Calculated properties

heavily doped Ge (Fd-3m) with Bi substituting for 1.85% of the host atoms (8.1×10²⁰ cm⁻³) (periodic neutral impurities, r2SCAN lattice of the undoped host, spin-orbit coupling neglected, conduction band minimum taken at the L point) was studied in LAK on r²SCAN geometries (remark: not checked against measurements; the sampled k-points may miss some valleys), where its Fermi level position above the CBM equals 0.401 eV.

gaseous Hf(OtBu)4 (name: tetrakis(tert-butoxo)hafnium) was studied in binary-encounter-Bethe (BEB) theory on Hartree-Fock orbitals with an ωB97M-V threshold (remark: not checked against measurements; Hartree-Fock's electronic state may differ from DFT's), where its total ionization cross section at an incident electron energy of 70 eV equals 51.0 Å², its total ionization cross section at an incident electron energy of 100 eV equals 50.5 Å², its total ionization cross section at an incident electron energy of 200 eV equals 40.9 Å², its total ionization cross section at an incident electron energy of 500 eV equals 24.4 Å² and its total ionization cross section at an incident electron energy of 1000 eV equals 14.9 Å².

A Zn atom (bonded to 4 O; 3.07 Å from the defect) at an O vacancy holding two H (charge 0; as two H on metals; the missing O was bonded to 2 In and 2 Zn; nearest metals Zn at 2.1 Å, Zn at 2.2 Å, In at 2.2 Å, In at 2.5 Å and Zn at 3.5 Å) in a-InGaZnO (In:Ga:Zn = 1:1:2) was studied in r2SCAN (remark: not checked against measurements; a learned potential made the glass; with the core hole its sign may differ), where its initial-state zinc 1s core-electron binding energy minus its mean value in the film without defects equals 0.00 eV and its defect-induced initial-state shift in the Zn 1s binding energy of the same atom equals 0.07 eV.

SiH₃SiH₂SiH₂ adsorbate on Mo₃Si(110), Si-terminated was studied in rev-vdW-DF2 (remark: an adsorbate has partly split), where its net adsorbate charge (Bader partitioning of the electron density) equals -0.43 e, its work function change upon adsorption at one adsorbate per 1.35 nm² equals -0.12 eV and its highest adsorbate normal-mode frequency (harmonic approximation) equals 2145 cm⁻¹.

gaseous Ti(allyl)Cl3 (name: (allyl)trichlorotitanium) was studied in ωB97X-D3(BJ), where its shortest center-to-ligand Ti-C distance equals 2.147 Å, its longest centre–ligand distance r_max(Ti–C) equals 2.438 Å, its shortest center-to-ligand Ti-Cl distance equals 2.197 Å, its longest centre–ligand distance r_max(Ti–Cl) equals 2.210 Å, its smallest chlorine–titanium–chlorine angle equals 103 degrees and its maximum Cl-Ti-Cl angle equals 117 degrees.

Within rev-vdW-DF2//r²SCAN+rVV10, the removal of one surface atom as Mo(g) on initially unpassivated molybdenum (110) surface with sulfur adsorbed to an areal density of 4.8 atoms/nm² (surface unit cell of 0.84 nm²) (remark: not checked against measurements; an upper bound) is found to have a lowest removal energy found among the sites, with any ligands supplied by the surface of 7.85 eV.

Within HSE06 at r²SCAN's lattice, a N-on-Al antisite (N_Al) in AlN (Cs geometry, charge q = 0) is found to have an average distance between the defect N atom and 3 neighboring N atoms of 1.529 Å.

*Mo(NH)Br + *H → *Mo(NH) + *HBr over Mo/N-terminated β-phase Mo₂N(001) was studied in optB88-vdW//rev-vdW-DF2 (remark: the same calculation in rev-vdW-DF2 missed its lab check; probably too high; only an estimate, as no saddle converged; the top lies below the separated reactants or products), where its activation energy relative to the separately adsorbed reactants equals 2.78 eV.

the elementary step Ti(CH₃C(CH₂)CH₃)Cl₃* → TiCl₃* + CH₃C(CH₂)CH₃* over γ-TiAl(110) with Al termination was studied in harmonic transition-state theory on r²SCAN+rVV10//rev-vdW-DF2 (remark: the same calculation in rev-vdW-DF2 missed its lab check on barriers; the slab's lower magnetic state isn't used), where its log₁₀ of the forward rate constant kf (s⁻¹) at 200 °C equals 9.0, its log₁₀ of the forward rate constant kf (s⁻¹) at 300 °C equals 9.8 and its log₁₀ of the forward rate constant kf (s⁻¹) at 400 °C equals 10.3.

Within rev-vdW-DF2 on r²SCAN+rVV10 geometries, the reaction Si-O + H2O → Si-OH + H-O of one molecule with one Si-O bond in carbon-bridged OSG (SiCOH) with bridging CH₂:O = 1:3 (model Si₃₂C₁₆O₄₈H₃₂) (averaged over 3 representative bonds) (remark: the same calculation in r2SCAN+rVV10 missed its lab check on reaction energies; the glass is a bond-switching model) is found to have a reaction energy ΔE referenced to the isolated molecule and the bare glass, negative if favorable of 0.78 eV.

Within scalar-relativistic r²SCAN, a single gas-phase pair of neutral F and Sr atoms (classical trajectories on the repulsive branch of the lowest potential curve found, Sr impinging on stationary F, laboratory impact energy) (remark: not checked against measurements) is found to have a nuclear stopping cross-section εn at an incident energy of 561 eV of 455 eV Å², a nuclear stopping cross-section εn at an incident energy of 1684 eV of 826 eV Å², a nuclear stopping cross-section εn at an incident energy of 5612 eV of 1360 eV Å² and a nuclear stopping cross-section εn at an incident energy of 16836 eV of 1820 eV Å².

Within PBE0-D3(BJ)//ωB97X-D3(BJ), dissociative electron attachment to gas-phase Ta(SiCl₃)Cl₄ yielding Cl⁻ and Ta(SiCl₃)Cl₃ (remark: not checked against measurements) is found to have a thermochemical threshold at 0 K of 0.24 eV.